HSE06 gives WTa$_2$PdBi$_{12}$O$_{28}$ (P1, #1) an enthalpy of formation of -1.5 eV per atom.
HSE06 gives Cd$_2$Ca$_3$As$_2$Se$_2$ (Pnnm, #58) a computed minimum direct band gap of 1.53 eV.
G₀W₀@r²SCAN, before the exciton gives GaCsS$_2$-mC16 (C2/c, #15) a computed QP gap E$_g$ (G₀W₀, no e–h interaction) of 5.13 eV.
r²SCAN+rVV10 gives GdCu16Cd8Sn7Te23S8I (P1) (remark: the magnetic order is undecided) a total magnetic moment per atom of 0.1 μB/atom.
r²SCAN gives B3S4I (P3121) a total magnetic moment per atom of 0.0 μB/atom.
r²SCAN gives Mo$_2$Zn$_3$O$_9$ (P2$_1$/m, #11) an ε$_{STH}$ − ε$_{VBM}$ of 0.92 eV and an energy gain upon hole self-trapping of 0.36 eV.
r²SCAN predicts that a neutral N vacancy defect in Hf$_2$KN$_3$ (P6$_3$/mmc, #194) has a total magnetic moment difference (cell with one vacancy minus perfect cell) of 0.95 Bohr magnetons.
HSE06 predicts that Ge8AsTe (Cmc21) has a computed energy band gap of 0.9 eV.
HSEsol predicts that BeIn15As15Se (Cm) has a ΔE vs. competing phases of 29 meV/atom.
r²SCAN predicts that the (001) surface plane of Hf$_2$Sc$_5$B$_{13}$ (Pm, #6) has a surface energy γ of 2.6 J/m².
r²SCAN gives Zn$_3$MgO$_4$ (Pmn2$_1$, #31) an electron–phonon contribution to dE_g/dT near 300 K (r2SCAN phonons, no thermal expansion) of -0.429 meV/K.
HSEsol predicts that chalcopyrite MgGeSb$_2$ has a computed energy band gap of 1.0 eV.
r²SCAN gives WTa$_3$Sn$_2$MgLiO$_{16}$ (P$\bar{4}$2$_1$m, #113) a theoretical density of 7.52 g/cm3, a ΔE vs. competing phases of 21 meV/atom and a cohesive energy (E$_{coh}$) of 6.26 eV per atom.
HSE06 predicts that WIn$_{18}$N$_{20}$ (Pmn2$_1$, #31) has a computed energy band gap of 1.0 eV.
r²SCAN+rVV10 predicts that CsPd4Zn2As2 (P4/mmm) has a bulk modulus K of 61 GPa.
r²SCAN predicts that LuRh (Pm-3m) has a G-modulus of 56 GPa and a modulus of elasticity in tension of 148 GPa.